Cs3ThRu4Si2P2 (0 0 1) surface [P4/nmm, tetragonal], same facet, different termination; r2SCAN+rVV10; surface energy: 0.13 J/m2
ZnGa5HfN7 (0 7 1) surface [C222, orthorhombic]; DFT (r2SCAN); surface energy: 1.95 J/m2
Al7As3P2S3 (1 0 0) surface [Pmc21, orthorhombic]; r2SCAN+rVV10; surface energy: 0.81 J/m2
KTl3Cr2V2Cl10F2 [P1], (011) surface; DFT (r2SCAN) (remark: perhaps lowered by a distortion); surface energy: 0.36 J/m2
NiPtGe [P4/nmm], (001) surface, no spin; DFT (r2SCAN); surface energy: 1.35 J/m2
CaPb2S3 (0 0 1) surface [C2/m, monoclinic]; r2SCAN+rVV10; surface energy: 0.53 J/m2
Pd2AlSi (1 0 -2) surface [P21, monoclinic]; DFT (r2SCAN); surface energy: 1.07 J/m2
TiVO3 [R3c], (0001) surface; DFT (r2SCAN) (remark: may be polar); surface energy: 1.71 J/m2
PbGe51 [R3], (0001) surface; DFT (r2SCAN); surface energy: 0.92 J/m2
ordered Ga0.75Al0.25N (0 1 0) surface [Cmc21, orthorhombic]; r2SCAN+rVV10; surface energy: 2.11 J/m2
Hf7SnO (10-11) surface [P3m1, trigonal]; DFT (r2SCAN); surface energy: 1.82 J/m2
Ba2PtScO3 (0 0 1) surface [P4/nmm, tetragonal]; DFT (r2SCAN); surface energy: 0.54 J/m2
Mg3In4 [R-3], (02-21) surface; r2SCAN+rVV10; surface energy: 0.63 J/m2
BeSe [P42/mnm], (110) surface; DFT (r2SCAN); surface energy: 0.45 J/m2
V9Mn8Fe2 [R3], (10-10) surface; DFT (r2SCAN); surface energy: 2.37 J/m2
Sr3MgCdSb2Te2 (1 1 3) surface [P2/m, monoclinic]; r2SCAN+rVV10; surface energy: 0.57 J/m2
G-phase Zr6Pd16Si7 (3 3 1) surface; DFT (r2SCAN); surface energy: 1.87 J/m2
YMgAlGeO6 (2 2 -1) surface [P21/c, monoclinic]; DFT (r2SCAN); surface energy: 1.14 J/m2
Ca6IrGa2 (0001) surface [P-62m, hexagonal]; DFT (r2SCAN); surface energy: 0.68 J/m2
TaFeP (0 1 3) surface [Pnma, orthorhombic], without spin polarization; r2SCAN+rVV10; surface energy: 2.93 J/m2
CaO [I4/m], (100) surface; DFT (r2SCAN); surface energy: 0.39 J/m2; vs experiment: CaO (Fm-3m): mean surface energy = 1.31 J/m² (296 K, total surface energy, heat of solution)
La7ThTa7SiO32 [P1], (001) surface; DFT (r2SCAN); surface energy: 1.10 J/m2
KBaPdTaO6 (1 0 1) surface [Pnnm, orthorhombic]; r2SCAN+rVV10; surface energy: 1.54 J/m2
RbAgZrTe2S (1 0 0) surface [P21/m, monoclinic]; DFT (r2SCAN); surface energy: 0.31 J/m2
YThSi2 (1 0 0) surface [Pmma, orthorhombic]; DFT (r2SCAN); surface energy: 1.10 J/m2
K2PtTe3 [C2/m], (10-1) surface; r2SCAN+rVV10; surface energy: 0.26 J/m2
CuBe11Se12 (1 1 1) surface [Fdd2, orthorhombic]; DFT (r2SCAN); surface energy: 0.11 J/m2
Cu3Be3AlSiTe8 [P-4], (110) surface; r2SCAN+rVV10 (remark: may be polar); surface energy: 0.60 J/m2
ScCuSb [P63mc], (20-21) surface; DFT (PBEsol); surface energy: 1.30 J/m2
ScNi4Ge (1 1 1) surface [F-43m, cubic], alternative slab cut, spin polarization off; DFT (r2SCAN); surface energy: 1.68 J/m2
Sb4Se3S3 [P21/m], (103) surface; r2SCAN+rVV10; surface energy: 0.26 J/m2
K2BaHfW2O9 [P3m1], (01-11) surface, another cut; DFT (r2SCAN); surface energy: 1.11 J/m2